formula  case  theory  remark  result
amorphous SiO2 with 4.1 F per nm²  ligand transfer F* + NbCl5 → Cl* + NbFCl4, which hands Cl to a top Si atom (originally bonded to 3 O and 1 F), 1.45 nm² cell  r2SCAN+rVV10  this method missed its lab check on barriers; one patch of a glass that a learned potential made; the surface is metastable, as it has a lower form  activation energy from the adsorbed state 1.28 eV; transition-state energy vs. reactants at infinite separation 0.59 eV; Ea,rev (from the adsorbed products) 0.73 eV; effective activation energy Ea,eff (largest uphill climb from any state to a later one, desorption included) 1.28 eV
otherwise clean InN(11-20)  reaction H* + H* → H2(g) (recombinative desorption) at two bonded surface atoms (In-H and N-H), 1.40 nm² cell  rev-vdW-DF2//r2SCAN+rVV10  r2SCAN+rVV10 missed its lab check on barriers  activation energy 2.00 eV; activation energy of the reverse reaction starting from the adsorbed products 0.85 eV
otherwise H-terminated Si(001)-(2×1)  reaction GeH3SiH3(g) → GeH3* + SiH3* (dissociative adsorption) at neighbouring atoms of two dimers in one row (bare Si and bare Si), slab model with a 2.36 nm² lateral cell  RPBE//r2SCAN+rVV10  r2SCAN+rVV10 missed its lab check on barriers  activation energy from the adsorbed state 0.35 eV; saddle-point energy relative to the separated reactants 0.47 eV; overall activation energy, largest rise from any state to a later one 0.47 eV
otherwise H-terminated Ge(001)-(2×1)  reaction Si3H8(g) → Si2H5* + SiH3* (dissociative adsorption; Si2H5 goes to the Ge atom and SiH3 to the Sn atom) at neighbouring atoms of two dimers in one row (bare Ge and bare Sn), slab model with a 2.56 nm² lateral cell  RPBE//r2SCAN+rVV10  r2SCAN+rVV10 missed its lab check on barriers; a lower path may exist  activation energy from the adsorbed state 0.54 eV; saddle-point energy relative to the separated reactants 0.95 eV; reverse barrier 1.70 eV; overall activation energy, largest rise from any state to a later one 0.95 eV
hydroxylated m-HfO₂(001) surface with 7.6 nm⁻² of bridging OH  reaction O-Zr(C5H5)(NMe2)2* + H2O → O-Zr(C5H5)(NMe2)(OH)* + HNMe2 (co-reactant's ligand exchange; following O-H* + ZrCp(NMe2)3 → O-Zr(C5H5)(NMe2)2* + HNMe2; the grafted Zr is bonded to two O and one OH of the surface), simulation box cross-sectional area: 1.06 nm2  HSE06-D3(BJ)//r2SCAN+rVV10  r2SCAN+rVV10 missed its lab check on barriers; a higher saddle may lie on the way; the barrier may be largely the molecule's release from another site  activation energy from the adsorbed state 0.79 eV; relative energy of the TS (separated reactants = 0) -0.07 eV; Ea,rev (from adsorbed products) 1.11 eV
Si₀.₅Ge₀.₅(100) with OH-terminated Si and H-terminated Ge on every dimer, on alternate sides of the row  reaction O-H* + Ti(NMe2)4 → O-Ti(NMe2)3* + HNMe2 (first ligand exchange), slab model with a 1.22 nm² lateral cell  ωB97M-V//r2SCAN+rVV10  r2SCAN+rVV10 missed its lab check on barriers; one random arrangement of the alloy  activation energy from the adsorbed state 0.10 eV; saddle-point energy relative to the separated reactants -0.82 eV; activation energy of the reverse reaction starting from the adsorbed products 1.01 eV; maximum uphill energy along the full pathway through desorption, from any state to any later one 0.29 eV
bare (001) surface of monoclinic ZrO₂  etch step *ZrF3 + HF(g) → *ZrF3-F + H (on 1 F) (HF splitting its H-F bond; once the site has reacted with 3 HF), simulation box with 1.07 nm² in-plane area  rev-vdW-DF2//r2SCAN+rVV10  not checked against measurements; the surface is metastable, as it has a lower form  activation energy from the adsorbed state 0.71 eV; relative TS energy (separated reactants = 0) 0.10 eV
alpha-AlF₃ (011̄2), 5-fold coordinated site  ligand transfer F* + AlCl(CH3)2 → Cl* + AlF(CH3)2, which hands Cl to a top Al atom (originally bonded to 5 F; already with 2 Cl in place of as many F), periodic surface cell, 1.92 nm² in area  HSE06-D3(BJ)//r2SCAN+rVV10  r2SCAN+rVV10 missed its lab check on barriers; a higher saddle may lie on the way; a lower path may exist; other bonds change too; the barrier may be largely the molecule's release from another site  activation energy from the adsorbed state 2.00 eV; transition-state energy vs. reactants at infinite separation -0.16 eV; Ea,rev (from the adsorbed products) 0.61 eV
GaN(101̄0) passivated with a single NH₂ on every outermost Ga and a single H on every outermost N  etch step *Ga + *NH2 + HF(g) + HF(g) → *Ga-F + HF(g) + NH3(g) (HF turning NH2 into NH3, with a second HF as the proton's relay), simulation box with 0.99 nm² in-plane area  HSE06-D3(BJ)//r2SCAN+rVV10  not checked against measurements; a higher saddle may lie on the way; the saddle covers only a later part of the step; the saddle covers only part of the step  Ea from the start of the path 1.00 eV; relative TS energy (separated reactants = 0) -1.11 eV; reverse barrier height measured from the adsorbed product state 0.64 eV; largest forward energy span between any two states of the reaction profile, including desorption 1.27 eV
hydroxylated α-Al2O3(0001), with 15.3 bridging OH per nm²  reaction O-H* + (O)2Si(OEt)2* → (O)3Si(OEt)* + EtOH (later ligand exchange; following O-H* + Si(OEt)4 → O-Si(OEt)3* + EtOH and then O-H* + O-Si(OEt)3* → (O)2Si(OEt)2* + EtOH; the grafted Si is bonded to two O of the surface), 1.37 nm² cell  r2SCAN+rVV10  this method missed its lab check on barriers  activation energy 1.22 eV; Ea,rev (from adsorbed products) 0.61 eV
hydroxylated rutile SnO₂(110) (4.7 terminal OH nm⁻², 4.7 bridging OH nm⁻²)  reaction O-H* + SnMe4 → O-SnMe3* + CH4 (first ligand exchange), slab model with a 1.29 nm² lateral cell  RPBE//r2SCAN+rVV10  r2SCAN+rVV10 missed its lab check on barriers; sensitive to the slab's thickness  activation energy from the adsorbed state 1.54 eV; saddle-point energy relative to the separated reactants 1.89 eV; activation energy of the reverse reaction starting from the adsorbed products 1.88 eV; maximum uphill energy along the full pathway through desorption, from any state to any later one 1.89 eV
AlN(0001) at θ(F) = 0.75 ML with respect to top-layer Al  ligand transfer F* + Hacac → acac* + HF, which hands acac to a top Al atom (originally bonded to 3 N and 3 F), periodic surface cell, 1.33 nm² in area  rev-vdW-DF2//r2SCAN+rVV10  r2SCAN+rVV10 missed its lab check on barriers; a bond has opened before the start, over an unknown barrier; the barrier may be largely the molecule's release from another site; the polar slab has an unscreened field  activation energy from the adsorbed state 0.55 eV; transition-state energy vs. reactants at infinite separation -2.74 eV; Ea,rev (from the adsorbed products) 0.44 eV
diamond(100)-(2×1):F, one F per dimer carbon atom  etch step (*C)2(*CF)CF + HF(g) → (*C)(*CF)CF2 + *CH (HF breaking the C-C back bond), simulation box with 1.01 nm² in-plane area  HSE06-D3(BJ)//r2SCAN+rVV10  r2SCAN+rVV10 missed its lab check on barriers  activation energy from the adsorbed state 7.29 eV; relative TS energy (separated reactants = 0) 7.23 eV; reverse barrier 2.33 eV; overall activation energy (maximum energy increase from any state to any subsequent state) 7.29 eV
CoCl₂(101̄4) surface  ligand transfer Cl* + H(Me2amd) → Me2amd* + HCl (Me2amd = N,N'-dimethylacetamidinate), which hands Me2amd to a top Co atom (originally bonded to 5 Cl), periodic surface cell, 1.49 nm² in area  HSE06-D3(BJ)//r2SCAN+rVV10  r2SCAN+rVV10 missed its lab check on barriers; a lower path may exist; the saddle may be that of another motion  activation energy from the adsorbed state 1.82 eV; transition-state energy vs. reactants at infinite separation 0.40 eV; Ea,rev (from the adsorbed products) 0.00 eV
amorphous Ta2O5 with 4.7 OH per nm²  reaction O-AlMe2* + H2O → O-AlMe(OH)* + CH4 (co-reactant's ligand exchange; following O-H* + AlMe3 → O-AlMe2* + CH4; the grafted Al is bonded to one O and one OH of the surface), 1.27 nm² cell  rev-vdW-DF2//r2SCAN+rVV10  r2SCAN+rVV10 missed its lab check on barriers; a lower path may exist; one patch of a glass that a learned potential made  activation energy from the adsorbed state 0.99 eV; relative energy of the TS (separated reactants = 0) 0.14 eV; backward barrier from an intermediate 1.74 eV
amorphous InGaZnO4 with 6.9 OH per nm²  reaction O-MoF5* + H2O → O-MoF4(OH)* + HF (co-reactant's ligand exchange; following O-H* + MoF6 → O-MoF5* + HF; the grafted Mo is bonded to one O and one OH of the surface), 1.16 nm² cell  rev-vdW-DF2//r2SCAN+rVV10  r2SCAN+rVV10 missed its lab check on barriers; a higher saddle may lie on the way; one patch of a glass that a learned potential made; the saddle may be that of another motion  Ea,fwd, largest local-minimum-to-saddle rise 0.52 eV; saddle-point energy relative to the separated reactants -0.34 eV; E_rev‡, largest minimum-to-saddle rise 0.40 eV; maximum uphill energy along the full pathway through desorption, from any state to any later one 0.94 eV
bare Ta(110)  reaction ZnEt* → Zn* + Et* (further dissociation; following ZnEt2 → ZnEt* + Et*; the grafted Zn is bonded to three Ta of the surface), 1.23 nm² cell  r2SCAN+rVV10  not checked against measurements  activation energy 0.31 eV; reverse barrier 0.75 eV
LiF(100) surface  ligand transfer F* + HCOOH → HCOO* + HF, which hands HCOO to a top Li atom (originally bonded to 5 F), periodic surface cell, 1.18 nm² in area  HSE06-D3(BJ)//r2SCAN+rVV10  r2SCAN+rVV10 missed its lab check on barriers; a lower path may exist; no saddle was found; the ligand ends on another atom  activation energy from the adsorbed state 1.16 eV
bare GeO₂ rutile (110)  etch step Cl2(g) → Cl (on 1 Ge) + Cl (on 1 O) (Cl2 breaking its Cl-Cl bond), simulation box with 1.07 nm² in-plane area  rev-vdW-DF2//r2SCAN+rVV10  not checked against measurements; sensitive to the slab's thickness  activation energy from the adsorbed state 0.69 eV; relative TS energy (separated reactants = 0) 0.15 eV; reverse barrier 0.68 eV; overall activation energy (maximum energy increase from any state to any subsequent state) 0.69 eV
germanium (100)-(2×1) surface whose dimers each carry one OH and one H, with OH always on the same side of the row  etch step (*Ge)2(*GeH)Ge(OH) + H2O(g) → (*Ge)(*GeH)Ge(OH)2 + *GeH (H2O breaking the Ge-Ge back bond), Ge centre, initial d(Ge–O) = 1.80 Å, d(Ge–Ge) = 2.44, 2.45, 2.52 Å, breaking the bond initially 2.45 Å long, 1.28 nm² cell  HSE06-D3(BJ)//r2SCAN+rVV10 with a ωB97M-V cluster correction  r2SCAN+rVV10 missed its lab check on barriers  activation energy from the adsorbed state 1.83 eV; relative TS energy (separated reactants = 0) 1.19 eV; reverse barrier 0.91 eV
bare GaP(110) surface  reaction Mg(C5H5)2(g) → MgC5H5* + C5H5* (dissociative adsorption; MgC5H5 goes to the Ga atom and C5H5 to the P atom) at two top atoms that face each other across a trough (bare Ga and bare P), slab model with a 1.25 nm² lateral cell  HSE06-D3(BJ)//r2SCAN+rVV10  r2SCAN+rVV10 missed its lab check on barriers; the saddle covers only part of the step  activation energy from the adsorbed state 0.94 eV; saddle-point energy relative to the separated reactants -0.39 eV; reverse barrier (from the adsorbed state) 0.35 eV; overall activation energy, largest rise from any state to a later one 0.94 eV
AlOF (amorphous)  ligand transfer F* + AlCl2(CH3) → Cl* + AlFCl(CH3), which hands Cl to a top Al atom (originally bonded to 4 F and 2 O), periodic surface cell, 1.39 nm² in area  RPBE//r2SCAN+rVV10  r2SCAN+rVV10 missed its lab check on barriers; a lower path may exist; one site of one small amorphous model; the barrier may be largely the molecule's release from another site; the starting site has a lower form  activation energy from the adsorbed state 1.93 eV; transition-state energy vs. reactants at infinite separation 1.50 eV; Ea,rev (from the adsorbed products) 1.21 eV
GeSe₂ in the amorphous state  reaction Ge-Se + H2O → Ge-OH + H-Se of one molecule with one Ge-Se bond, via the lowest-energy TS located among the bonds studied  r2SCAN on r2SCAN+rVV10 geometries  barely checked against measurements; a learned potential made the glass; probably about 0.2 eV too low, to judge by coupled cluster on molecules  barrier height from the molecule's lowest-energy configuration adjacent to the bond 0.67 eV
β-ZrF₄ (1̄11) facet  ligand transfer F* + Zn(CH3)2 → CH3* + ZnF(CH3), which hands CH3 to a top Zr atom (originally bonded to 6 F), periodic surface cell, 1.80 nm² in area  HSE06-D3(BJ)//r2SCAN+rVV10  r2SCAN+rVV10 missed its lab check on barriers  activation energy from the adsorbed state 0.75 eV; transition-state energy vs. reactants at infinite separation 0.18 eV; Ea,rev (from the adsorbed products) 0.01 eV; effective activation energy Ea,eff (largest uphill climb from any state to a later one, desorption included) 1.88 eV